First-principles data

We ran WC on LaZn$_{2}$GeC [Cmcm] (biaxial ε$_{∥}$ = -0.8%, (001) plane) and found that its density of states within about 0.2 eV of the Fermi level is 0.420 states/eV per atom.
When GdAgOSe [P4/nmm] is calculated with mBEEF, the largest spin moment on one atom is 6.824 μB.